DFT results

With DFT (LDA), we obtain for a neutral Y monovacancy (V_Y) in YScInN3 in P3m1, No. 156 (supercell of 24 atoms) a mean outward shift of the defect site's first shell of neighbours of 0.136 Å and a largest shift of a host atom of 0.164 Å. Calculations on a neutral Y monovacancy (V_Y) in yttrium hexaboride (YB6) in Pm-3m, No. 221 (supercell of 28 atoms) with DFT (r2SCAN) yield a mean outward shift of the defect site's first shell of neighbours of -0.010 Å and a largest shift of a host atom of 0.013 Å.